Calculated properties

With r2SCAN, we obtain for MgGa2SnP4 (I-4) an E_form of -0.4 eV/atom.
With r2SCAN, we obtain for tin monophosphide (Cmcm) an E_form of 0.1 eV/atom.
With HSE06+D3, we obtain for TlAg2NbSe4 (I-42m) an E_form of -0.4 eV/atom.
Calculations on copper aluminum oxide (I-4m2) with r2SCAN+U yield an E_form of -2.2 eV/atom.